Simulation summary

[GGA-PBEsol] Hf₃TiSe₈, sheet: electron affinity = 5.32 eV
[LDA] ScSb₃SeTe₅, sheet (remark: doubtful): electron affinity = 4.78 eV
[TPSS] Sb₆STe₈, sheet, in-plane εxx = εyy = +2.4%: electron affinity = 4.63 eV
[GGA-PBEsol] In₂TeSe, sheet, in-plane εxx = εyy = +3% (remark: doubtful): electron affinity = 4.79 eV
[GGA-PBEsol] MoTe₂, sheet: electron affinity = 3.71 eV
[rSCAN] WSSe, sheet (remark: doubtful): electron affinity = 3.54 eV
[GGA-PBE] WMoSe₄, sheet: electron affinity = 3.77 eV
[r²SCAN] PbSe, sheet, uniaxial strain of -1% in the sheet plane, transverse to the shortest primitive vector: electron affinity = 3.01 eV
[GGA-PBE] WMoTe₄, sheet: electron affinity = 3.60 eV
[GGA-PBE] SnGeSb₄Te₈, sheet, in-plane εxx = εyy = +4%: electron affinity = 4.69 eV
[GGA-PBE] ZrSn2SSe5, sheet, on the lattice of TiSn2SSe5 (remark: doubtful): electron affinity = 5.53 eV
[GGA-PBEsol] Mo₂SeS₃, sheet, in-plane εxx = εyy = +0.8%: electron affinity = 4.33 eV
[HSE] GeSc₂Te₄, sheet, uniaxially strained by +0.8% along a shortest lattice vector: electron affinity = 4.19 eV
[r²SCAN] AgP₂BiS₆, sheet (remark: doubtful): electron affinity = 4.15 eV
[HSE06@PBE] GeSSe, sheet (remark: doubtful): electron affinity = 5.77 eV
[HSE06@PBE] Sb₂Se₂Te, sheet, in-plane εxx = εyy = +3% (remark: doubtful): electron affinity = 4.62 eV
[r²SCAN] ZrSSe, sheet (remark: doubtful): electron affinity = 5.08 eV
[HSE06@PBE] WTe₂, sheet (remark: doubtful: the step to a band edge, which was taken from another method's bands, may not hold here): electron affinity = 3.09 eV
[optB88-vdW] InTe, sheet: electron affinity = 4.23 eV
[GGA-PBEsol] MoSe₂, sheet, lattice parameters set to MoS₂ values: electron affinity = 3.82 eV
[HSE06@PBE] Re3Te2Se2Br, sheet: electron affinity = 4.75 eV
[PBE+D3] TeI, sheet, -1.5% biaxial strain in its plane: electron affinity = 4.29 eV
[HSE06@PBE] InGaSSe, sheet, uniaxial strain of +1.2% in the sheet plane, transverse to the shortest primitive vector (remark: doubtful): electron affinity = 4.50 eV
[LDA] ZrTiSeS₃O₂, sheet, in-plane εxx = εyy = +1% (remark: doubtful): electron affinity = 4.79 eV
[HSE] TiBr3, sheet: electron affinity = 4.29 eV
[GGA-PBEsol] TlI, sheet, in-plane εxx = εyy = +2%: electron affinity = 2.69 eV
[GGA-PBEsol] Bi4Te3Se3, sheet: electron affinity = 4.89 eV
[GGA-PBE] Sn₃GeSSe₇, sheet (remark: doubtful): electron affinity = 5.48 eV
[revPBE] W2Mo2S5Se3, sheet (remark: doubtful): electron affinity = 3.66 eV
[r²SCAN] HfSeTe, sheet, +2.4% biaxial strain in its plane: electron affinity = 4.91 eV
[GGA-PBEsol] CrPS4, sheet, -1% biaxial strain in its plane: electron affinity = 4.98 eV
[HSE06@PBE] SnGeSeTe, sheet (remark: doubtful): electron affinity = 3.95 eV